Calculated properties

| crystal | case | functional | remark | result |
|---|---|---|---|---|
| bare (110)-oriented tungsten surface | ordered monolayer of the alcohol C8H18O (R-OH → RO* + ½ H2, R = octyl), 4.72 molecules per square nanometre, with 1 in the computational cell | rev-vdW-DF2 | this kind of calculation missed its lab check; such changes were mostly too negative | coating-induced work function change -2.36 eV |
| bare (110)-oriented molybdenum surface | ordered monolayer of the thiol C2H6S (R-SH → RS* + ½ H2, R = ethyl), 3.58 molecules per square nanometre, with 1 in the computational cell | rev-vdW-DF2 | this kind of calculation missed its lab check; such changes were mostly too negative | coating-induced work function change -1.70 eV |
| bare (111)-oriented copper surface | ordered monolayer of the sulfonic acid C6H6O3S (R-SO3H → RSO3* + ½ H2, R = phenyl), 4.55 molecules per square nanometre, with 2 in the computational cell | r2SCAN+rVV10 on rev-vdW-DF2 geometries | this kind of calculation missed its lab check; such changes were mostly too negative | coating-induced work function change -2.33 eV |
| OH-terminated α-Al2O3(0001) with a bridging OH density of 15.3 nm⁻² | ordered monolayer of the aminosilane C10H17NSi (O-H* + R-SiMe2(NMe2) → O-SiMe2R* + HNMe2, R = phenyl), 2.04 molecules per square nanometre, with 2 in the computational cell | BEEF-vdW on rev-vdW-DF2 geometries | this kind of calculation missed its lab check; such changes were mostly too negative | ΔΦ (vacuum level shift, no band bending) 0.38 eV |